DFT results

Al2BaO7Sb2 (R32) by DFT (r2SCAN) (remark: signs depend on the cell's orientation) => electronic part of the linear electro-optic coefficient r11 0.83 pm/V, electronic part of the linear electro-optic coefficient r41 0.00 pm/V